Simulation summary

Q: What does r2SCAN give for BaBe(PO₄)F (P2₁/c)?
A: The rigidity modulus is 36 GPa and the Young modulus is 94 GPa.

Task: estimate the r2SCAN+rVV10 result for α-lead dioxide (Pbcn).
Answer: rigidity modulus 46 GPa and Young modulus 123 GPa

Task: estimate the r2SCAN+rVV10 result for Be₂TeSe (Cmmm).
Answer: rigidity modulus 32 GPa and Young modulus 82 GPa

Task: estimate the r2SCAN+rVV10 result for Zn₃IO₅F₃ (Cmmm).
Answer: rigidity modulus 53 GPa and Young modulus 142 GPa

Q: What does r2SCAN give for Na₂Zn₃O₂Se₂ (C2/c)?
A: The rigidity modulus is 20 GPa and the Young modulus is 52 GPa.

Q: What does r2SCAN+rVV10 give for Cs₅LaBi₄Te₁₀ (Cmcm)?
A: The rigidity modulus is 15 GPa and the Young modulus is 38 GPa.

Q: What does r2SCAN give for MnGa₃Nb₁₁WO₃₆ (P1)?
A: The rigidity modulus is 52 GPa and the Young modulus is 130 GPa.

Task: estimate the r2SCAN+U result for CuGe₇V₁₆O₄₈ (P1̄).
Answer: rigidity modulus 63 GPa and Young modulus 164 GPa

Q: What does r2SCAN give for TaNi3 (Pmmn)?
A: The rigidity modulus is 90 GPa and the Young modulus is 241 GPa.

Task: estimate the r2SCAN+U result for orthorhombic yttrium tungstate (Pbcn).
Answer: rigidity modulus 17 GPa and Young modulus 44 GPa

Q: What does r2SCAN give for Ni2BeSi (Fm-3m)?
A: The rigidity modulus is 81 GPa and the Young modulus is 217 GPa.

Q: What does r2SCAN give for FeNi₂ (P3̄m1)?
A: The rigidity modulus is 81 GPa and the Young modulus is 214 GPa.

Q: What does r2SCAN give for NaSrPaZrO₆ (P2₁)?
A: The rigidity modulus is 64 GPa and the Young modulus is 162 GPa.

Task: estimate the PBEsol result for RbSc₁₅O₄ (P6̄m2).
Answer: rigidity modulus 46 GPa and Young modulus 113 GPa

Q: What does r2SCAN give for La₂Pd₆B (R3̄m)?
A: The rigidity modulus is 29 GPa and the Young modulus is 82 GPa.

Task: estimate the r2SCAN+rVV10 result for Li₇BiTe₂ (Immm).
Answer: rigidity modulus 22 GPa and Young modulus 51 GPa

Task: estimate the r2SCAN result for Rb₆K₂Na₃InAl₄F₂₄ (Cm).
Answer: rigidity modulus 24 GPa and Young modulus 61 GPa

Q: What does r2SCAN give for Ti2CdN (C2/m)?
A: The rigidity modulus is 86 GPa and the Young modulus is 213 GPa.

Q: What does r2SCAN+U give for Al3TaMo4O20 (P-1)?
A: The rigidity modulus is 30 GPa and the Young modulus is 74 GPa.

Q: What does r2SCAN give for zinc carbonate (P3₁21)?
A: The rigidity modulus is 19 GPa and the Young modulus is 47 GPa.

Task: estimate the r2SCAN result for Re₅Al₈ (I4/m).
Answer: rigidity modulus 86.6 GPa and Young modulus 226 GPa

Q: What does r2SCAN give for L21 Fe₂TaGa?
A: The rigidity modulus is 99 GPa and the Young modulus is 246 GPa.

Task: estimate the r2SCAN result for Ti₂Ge (P6̄2m).
Answer: rigidity modulus 81 GPa and Young modulus 204 GPa

Q: What does r2SCAN+rVV10 give for anti-K2NiF4-type Ca₄Bi₂O?
A: The rigidity modulus is 35 GPa and the Young modulus is 85 GPa.

Q: What does r2SCAN give for MgSi₂O₅ (Pbam)?
A: The rigidity modulus is 72 GPa and the Young modulus is 180 GPa.

Task: estimate the r2SCAN result for Co₄Ga₃Ge (Im3̄m).
Answer: rigidity modulus 85 GPa and Young modulus 221 GPa

Q: What does r2SCAN+D4 give for orthorhombic bismuth selenide (Pnma)?
A: The rigidity modulus is 12 GPa and the Young modulus is 31 GPa.
When Bi2Se3 (R-3m) is measured, the Young's modulus is 58.6 GPa (thin film on sapphire, approximate value).

Q: What does r2SCAN+rVV10 give for InGa₃Te₄ (Pm)?
A: The rigidity modulus is 14 GPa and the Young modulus is 34 GPa.

Task: estimate the r2SCAN result for CaYbNi₄ (F4̄3m).
Answer: rigidity modulus 48 GPa and Young modulus 127 GPa

Task: estimate the r2SCAN result for CuScHf₂N₄ (P6₃/mmc).
Answer: rigidity modulus 67 GPa and Young modulus 181 GPa

Task: estimate the r2SCAN result for Ag5Nb8O24 (P1).
Answer: rigidity modulus 62 GPa and Young modulus 162 GPa

Q: What does r2SCAN give for AlSi₃N (Cc)?
A: The rigidity modulus is 67 GPa and the Young modulus is 167 GPa.